formula  symmetry  system  method  remark  initial slope dρ_H/dB of the ordinary Hall resistivity for B ∥ a at 295 K (negative if electron-like) [×10⁻¹⁰ m³/C]  ordinary weak-field Hall coefficient at 295 K with the field along the c axis (negative for electron-like carriers) [×10⁻¹⁰ m³/C]  ordinary ⟨RH⟩ (295 K, B → 0, orientation average) [×10⁻¹⁰ m³/C]
CuAuSn  I4/mmm  geometry optimized at the r²SCAN level  HSE06 + Boltzmann transport with a constant mean free path  the same calculation in r2SCAN missed its lab check  -0.572  -0.398  -0.514
CaAu2Si2  I4/mmm  geometry optimized at the r²SCAN level  LAK + Boltzmann transport with a constant mean free path  the same calculation in r2SCAN missed its lab check  -0.508  -0.392  -0.469